First-principles data

## amorphous InGaZnO4 of low density (5.53 g/cm³), O atom (bonded to 1 In, 1 Ga and 1 Zn; 3.28 Å from the defect) at interstitial H (charge -1; as H on metal; nearest metals In at 1.9 Å, In at 2.3 Å, Ga at 3.2 Å, In at 3.2 Å and In at 3.3 Å)
LAK on r2SCAN geometries results
remark: such values missed their lab check; a learned potential made the glass; usually not the lowest form at this charge
quadrupole coupling C_Q of ¹⁷O: 5.46 MHz

## amorphous phase of In-Ga-Zn-O with 1:3:6 cation stoichiometry, O atom (bonded to 1 Ga and 2 Zn; 3.69 Å from the defect) at interstitial H (charge -1; as a hydroxyl; nearest metals Zn at 2.4 Å, Zn at 2.4 Å, Zn at 2.6 Å, Zn at 2.7 Å and In at 2.7 Å)
LAK on r2SCAN geometries results
remark: such values missed their lab check; a learned potential made the glass; it may ionize in a larger cell; metals trap two of the electrons, and in HSE06 such forms are almost never as stable as charge +1
quadrupole coupling C_Q of ¹⁷O: 3.06 MHz

## amorphous ternary oxide containing indium and gallium in a mole ratio of 1 to 2, O atom (bonded to 3 Ga at 1.82 to 1.96 Å), quenched structure 1, no defects
r2SCAN results
remark: such values missed their lab check; a learned potential made the glass
quadrupole coupling C_Q of ¹⁷O: 4.76 MHz
field-gradient asymmetry η: 0.16

## amorphous Ga2O3, O atom (bonded to 3 Ga at 1.90 to 2.01 Å), defect-free, quenched sample 3
r2SCAN with semicore states results
remark: such values missed their lab check; a learned potential made the glass
quadrupole coupling C_Q of ¹⁷O: 7.07 MHz